Computed values

compound & case & functional & remark & result \\
\hline
a-In–Ga–Zn–O with cation ratio In:Ga:Zn = 2:1:2 & In atom (bonded to 4 O and 1 H; to 5 O without the defect; 2.16 Å from the defect) at an O vacancy holding one H (charge +1; as H on metal; the missing O was bonded to 1 In, 1 Ga and 1 Zn; nearest metals Ga at 1.7 Å, In at 2.3 Å, Zn at 2.4 Å, In at 3.3 Å and Zn at 3.3 Å) & r2SCAN & such values missed their lab check, which had only other elements; a learned potential made the glass & C_Q(¹¹⁵In) -276 MHz; quadrupole asymmetry parameter η 0.62 \\
a-In–Ga–Zn–O with cation ratio In:Ga:Zn = 2:1:3 & In atom (bonded to 6 O; 3.31 Å from the defect) at interstitial H (charge -1; as H on metal; nearest metals Zn at 1.7 Å, Zn at 1.9 Å, Zn at 2.5 Å, Zn at 2.8 Å and Zn at 3.1 Å) & r2SCAN & such values missed their lab check, which had only other elements; a learned potential made the glass; usually not the lowest form at this charge; includes a lasting rearrangement of the glass & C_Q(¹¹⁵In) -117 MHz; quadrupole asymmetry parameter η 0.87 \\
amorphous In-Ga-Zn oxide (In:Ga:Zn = 3:2:1) & In atom (bonded to 5 O; 3.41 Å from the defect) at interstitial H (charge -1; as a hydroxyl; nearest metals Ga at 2.3 Å, Ga at 2.6 Å, Zn at 2.6 Å, Ga at 2.7 Å and In at 2.9 Å) & LAK on r2SCAN geometries & such values missed their lab check, which had only other elements; a learned potential made the glass; it may ionize in a larger cell; metals trap two of the electrons, and in HSE06 such forms are almost never as stable as charge +1 & C_Q(¹¹⁵In) 203 MHz \\
amorphous In-Zn oxide (In:Zn = 2:1) & In atom (bonded to 5 O; 2.88 Å from the defect) at an O vacancy holding two H (charge +2; as one H on metal and a hydroxyl; the missing O was bonded to 4 In; nearest metals In at 1.9 Å, In at 2.0 Å, In at 2.4 Å, In at 2.6 Å and In at 3.3 Å) & HSE06 on r2SCAN geometries & such values missed their lab check, which had only other elements; a learned potential made the glass; includes a lasting rearrangement of the glass; the sign means little, as η is near 1 & C_Q(¹¹⁵In) 108 MHz \\
a-In-Ga-O (cation ratio In:Ga = 3:1) & In atom (bonded to 6 O at 2.10 to 2.27 Å), pristine structure from quench run 7 & LAK on r2SCAN geometries & such values missed their lab check, which had only other elements; a learned potential made the glass; the sign means little, as η is near 1 & C_Q(¹¹⁵In) -166 MHz \\
a-In-Ga-O (cation ratio In:Ga = 2:1) & In atom (bonded to 6 O; 3.57 Å from the defect) at an O vacancy (charge 0; the missing O was bonded to 4 In; nearest metals In at 1.6 Å, In at 2.2 Å, In at 2.2 Å, In at 2.6 Å and In at 3.6 Å) & LAK on r2SCAN geometries & such values missed their lab check, which had only other elements; a learned potential made the glass & C_Q(¹¹⁵In) -147 MHz \\
a-In-Zn-O (cation ratio In:Zn = 1:2) & In atom (bonded to 6 O at 2.11 to 2.29 Å), pristine structure from quench run 6 & LAK on r2SCAN geometries & such values missed their lab check, which had only other elements; a learned potential made the glass & C_Q(¹¹⁵In) -135 MHz \\
amorphous In-Ga oxide (In:Ga = 1:1) & In atom (bonded to 4 O; 3.42 Å from the defect) at an O vacancy holding one H (charge +1; as H on metal; the missing O was bonded to 1 In and 2 Ga; nearest metals Ga at 1.9 Å, In at 2.3 Å, Ga at 2.8 Å, In at 3.5 Å and In at 3.6 Å) & r2SCAN & such values missed their lab check, which had only other elements; a learned potential made the glass & C_Q(¹¹⁵In) 348 MHz; quadrupole asymmetry parameter η 0.63 \\